Computed values

melt-quenched amorphous InGaZnO4 (quench rate 3 K/ps), H atom (neighbours Ga at 1.53 Å (which has 3 O); nearest O at 2.48 and 2.49 Å) at an O vacancy holding one H (charge -1; as H on metal; the missing O was bonded to 3 Ga; nearest metals Ga at 1.9 Å, Ga at 2.4 Å, Ga at 2.5 Å, Ga at 2.7 Å and Zn at 3.4 Å); HSE06 on r2SCAN geometries (remark: such values missed their lab check, which had only other elements; a learned potential made the glass; it may ionize in a larger cell; metals trap two of the electrons, and in HSE06 such forms are almost never as stable as charge +1); nuclear quadrupole coupling constant C_Q of ²H 0.091 MHz; quadrupolar asymmetry parameter ηQ 0.04